Computed values

YRuZn2 in P21/m by DFT (r2SCAN) => field gradient Vzz (Zn) 3.69 ×10²¹ V/m², field gradient's asymmetry (Zn) 0.82, quadrupole coupling size (Zn) 10.9 MHz, highest NQR line (Zn) 2.97 MHz
Pd7Bi2Se2 in C2/m by DFT (r2SCAN) => colour CIELAB (L*) 78, colour CIELAB (a*) 0.00, colour CIELAB (b*) 2, colour CIELAB (C*) 2